AuAg2Pt3Ca3Sr3 (C2, No. 5), +2.4% biaxial strain in the (100) plane by DFT (PBEsol) => DOS within ~0.4 eV of EF 0.412 states/eV per atom, energy difference ΔE with respect to the unstrained lattice 8.741 meV per atom, average in-plane normal stress (+ tensile, − compressive) 2.179 GPa
ZrRb2ClI2Br3 (Fmm2, No. 42) by B3PW91 (remark: doubtful: the cell and its end members may not have kept one structure) => mixing energy relative to Rb2ZrClBr5 and Rb2ZrClI5 in the I4mm structure 1.888 meV per atom
AlB2-type VB2, +1.5% shear strain between [0001] and [1-100] by hybrid DFT (HSE06) (remark: without LO-TO splitting) => maximum zone-center phonon frequency (no LO-TO splitting) 958 cm-1
Mg2BaP2 (I4/mmm, No. 139) by DFT (LDA) => formation energy -0.95 eV/atom
Ba3GeS4O (R3m) by DFT (r2SCAN) => lowest q = 0 optical phonon frequency ν_opt (minus sign if imaginary) 35.14 cm-1
ordered LaSe0.25S0.75At (Cm, No. 8) by PET-MAD-S 1.6+D3(BJ) (machine-learned potential) => formation energy -2.16 eV/atom
HgPd5 (Cmmm, No. 65), on the lattice of Pd5Zn by DFT (r2SCAN) => DOS within ~0.2 eV of EF 1.054 states/eV per atom
ordered CsAuTe0.5Se2.5 (C2, No. 5) by DFT (PBEsol) => formation energy -0.46 eV/atom
W3Ta2Hf (P-3m1, No. 164) by DFT (LDA) => DOS within ~0.2 eV of EF 0.999 states/eV per atom
ordered Mg0.75Zn0.25O (C2/m, No. 12), +0.75% biaxial strain in the (100) plane by OFR2 => calculated energy band gap 3.31 eV
B2NP (P-4m2, No. 115) by PET-OMat-S (machine-learned potential) => formation energy -0.39 eV/atom
AuLuSrS3 (Cmcm, No. 63) by PET-OMAD-S (machine-learned potential) => atomic volume 21.5 A^3/atom
SnMg2O4 (Imma, No. 74) by hybrid DFT (HSE06) => calculated energy band gap 3.35 eV
SrLi2Te2 (I4/mmm) by DFT (PBEsol) => formation energy -1.23 eV/atom
Ir7Ag (P4/mmm, No. 123), -1.5% biaxial strain in the (110) plane, other dimensions held by DFT (r2SCAN) => average nearest-neighbor distance 2.661 Å, d_min(Ir–first shell) 2.630 Å, largest Ir–ligand distance in the first coordination shell 2.847 Å
AgY2NaSe4 (P2/m, No. 10) by DFT (r2SCAN) => atomic volume 24.8 A^3/atom